When the reaction Br* + H* → HBr(g) (recombinative desorption) at the two atoms of one dimer (Ge-Br and Sn-H) on otherwise Cl-passivated Ge(001)-2×1 surface (2.56 nm² cell) is calculated with rev-vdW-DF2//r2SCAN+rVV10 (remark: not checked against measurements), the net reaction energy to the desorbed, separated products is 1.26 eV, the reaction energy with products still adsorbed is 0.73 eV and the product desorption energy is 0.53 eV.
We ran optB86b-vdW on r2SCAN geometries on solute Al atoms in RuSi (ruthenium monosilicide) in Pm-3m (rich limits set by the pure elements or spontaneous vacancies, ignoring other compounds) (remark: not checked against measurements) and found that its equilibrium activation energy for diffusion by the interstitial mechanism, relative to its most stable site (Ru-rich limit) is 8.47 eV and its equilibrium activation energy for diffusion by the interstitial mechanism, relative to its most stable site (Si-rich limit) is 7.87 eV.
When antipolar orthorhombic (Pbca) HfO2 with Sc on 12.5% of the cation sites and compensating vacancies on 3.12% of the O sites (clamped to the polar phase's (001) plane at +2% biaxial strain, in its own lowest orientation, one quasi-random Hf28Sc4O62 cell) is calculated with r²SCAN (remark: not checked against measurements), the ΔE vs. polar Pca21 film is -19.5 meV per formula unit.
When the reaction Al(CH3)2Cl* → Al(CH3)Cl* + CH3* on Al-terminated γ-TiAl(110) precovered with 6.6 I per nm² (1.37 nm² cell) is calculated with rev-vdW-DF2 (remark: this method missed its lab check on clean surfaces' barriers; the saddle has no imaginary mode on a rigid slab; the surface itself rearranges; the layer rearranges into a higher form than its reference, and a lower one may exist; may include a further rebuilding of the surface), the transition-state energy relative to the gas-phase reactant is 1.11 eV.